Simulation summary

With GW (G0W0@HSE06), we obtain for Ba2GaGeN (space group P21/m) a theoretical VBM–CBM gap of 0.6 eV.
Calculations on Ag2 Na1 S4 U1 (space group I-4m2) with hybrid DFT (HSE06) yield a theoretical VBM–CBM gap of 0.5 eV.
Calculations on O3 Pd2 Rb1 (space group R-3m) with hybrid DFT (HSE06) yield a theoretical VBM–CBM gap of 1.9 eV.
With r2SCAN+U, we obtain for Ce1 Cl6 Fr2 Rb1 (space group Fm-3m) a theoretical VBM–CBM gap of 2.2 eV.
With hybrid DFT (HSE06), we obtain for Sr2SnSbS5 (space group Cmc21) a theoretical VBM–CBM gap of 0.0 eV.
Calculations on Ca1 Mg1 Sn1 (space group P-62m) with hybrid DFT (HSE06) yield a theoretical VBM–CBM gap of 0.1 eV.
Calculations on Ac1 Ag2 O4 (space group C2/c) with hybrid DFT (HSE06) yield a theoretical VBM–CBM gap of 1.6 eV.
With hybrid DFT (HSE06), we obtain for Na3TiF8 (space group Cmcm) a theoretical VBM–CBM gap of 4.4 eV.
Calculations on Bi1 O8 Sc2 Ta1 (space group Cmmm) with DFT (r2SCAN) yield a theoretical VBM–CBM gap of 0.9 eV.
Calculations on Cs2Pd3(P2O7)2 (space group Cmc21) with hybrid DFT (HSE06) yield a theoretical VBM–CBM gap of 3.6 eV.
With hybrid DFT (HSE06), we obtain for Br9 Ca1 Cs3 Sn2 (space group P-3m1) a theoretical VBM–CBM gap of 2.6 eV.
Calculations on C14H12CoN4O2 (space group C2/c) with hybrid DFT (HSE06) yield a theoretical VBM–CBM gap of 4.0 eV.
With hybrid DFT (HSE06), we obtain for As1 Na2 S2 (space group C2/m) a theoretical VBM–CBM gap of 0.0 eV.
With hybrid DFT (HSE06), we obtain for Cs2 O12 Pu1 Ta3 (space group R-3m) a theoretical VBM–CBM gap of 2.4 eV.
Calculations on IrAsP (space group P21/c) with hybrid DFT (HSE06) yield a theoretical VBM–CBM gap of 1.3 eV.
Calculations on Cu3 Ga2 Ti4 (space group C2/m) with DFT (r2SCAN) yield a theoretical VBM–CBM gap of 0.0 eV.